Calculated properties

Compound	Symmetry	Theory	Result
NiTiAs₂	Pnma	DFT (r2SCAN)	G 70 GPa; Young's modulus E 179 GPa
Ti₂ZrBa₃O₉ (112̄6)	P6₃/mmc	DFT (r2SCAN)	E_surf 1.25 J/m^2